[r²SCAN] AgZn3InS5 in P1: κ_ph,a (300 K, r2SCAN BTE) = 4.31 W/mK, component of the lattice thermal conductivity tensor along b at 300 K (DFT-r2SCAN, BTE) = 3.73 W/mK, κ_L,c(300 K) from DFT (r2SCAN) + phonon BTE = 3.63 W/mK, phonon mean-free-path at a normalised accumulated thermal conductivity of 0.5 at 300 K (Peierls–Boltzmann equation, r²SCAN) = 188.5 nm, lattice contribution to the thermal conductivity at 300 K (directional average, single isotope per element, r2SCAN + BTE) = 3.91 W/mK, four-phonon scattering fraction for heat-carrying modes at 300 K from the Boltzmann transport equation with r2SCAN = 21.0 %
[r²SCAN] CdZn4Se4S in I-4: enthalpy of formation = -0.85 eV/atom
[r²SCAN] MnFeGa in P3m1: theoretical density = 7.54 g/cm^3, decomposition energy (negative if stable) = 18 meV atom⁻¹, atomisation energy per atom = 3.73 eV/atom, DOS at E_F = 0.25 per eV per atom
[r²SCAN] Sr2Ca2Bi2O in I4/mmm: cell volume per atom = 28.7 Å³ per atom
[r²SCAN] ordered Mg0.25Zn0.75O in Cm: κ_ph,a (300 K, r2SCAN BTE) = 26.64 W/mK, component of the lattice thermal conductivity tensor along b at 300 K (DFT-r2SCAN, BTE) = 31.94 W/mK, κ_L,c(300 K) from DFT (r2SCAN) + phonon BTE = 26.33 W/mK, phonon mean-free-path at a normalised accumulated thermal conductivity of 0.5 at 300 K (Peierls–Boltzmann equation, r²SCAN) = 117.6 nm, lattice contribution to the thermal conductivity at 300 K (directional average, single isotope per element, r2SCAN + BTE) = 30.52 W/mK, four-phonon scattering fraction for heat-carrying modes at 300 K from the Boltzmann transport equation with r2SCAN = 8.0 %
[r2SCANh] ilmenite MgTiO3: static k value = 17.5 [experiment: static permittivity 17]
[r²SCAN] CuAu-ordered GaAs0.5P0.5: elastic shear modulus = 53 GPa, Young's modulus E = 130 GPa
[r2SCAN+rVV10] S in P3_221: average LO phonon energy = 24 meV, static dielectric constant ε_0 in the Fröhlich polaron model = 5.6
[r2SCAN+rVV10] HfSiO4 in I4_1/amd: theoretical density = 6.99 g/cm^3, decomposition energy (negative if stable) = -50 meV atom⁻¹, atomisation energy per atom = 7.33 eV/atom [experiment: density 6.97 g/cm³ (zircon type (hafnon), synthetic)]
[G0W0@r2SCAN, with spin-orbit coupling where it matters, averaged at 300 K, over all directions] GaAl3P4 in P-43m, start: r²SCAN, carriers: electrons: average electron effective mass m_e* from G0W0 = 0.43 mₑ
[r²SCAN] Ti3WC4 in R-3m: enthalpy of formation = -0.75 eV/atom
[r2SCAN+rVV10] Cs2HgI4 in P2_1/m: elastic shear modulus = 4 GPa, Young's modulus E = 11 GPa